Computed values

a free-standing (001) film of 8 cation layers cut from tetragonal (P42/nmc) ZrO2, indexed on a 3.6 × 3.6 × 5.2 Å cell, with 2 H2O taken up on each face per 26 Å² cell by LDA on r2SCAN+rVV10 geometries (remark: the same calculation in r2SCAN+rVV10 missed its lab check; it may have no barrier to the lower form; only metastable) -> surface energy (mean of both faces, relative to the crystal and free H2O at 0 K) -0.27 J/m², energy change from the bare film (per H2O taken up, negative if favorable) -1.562 eV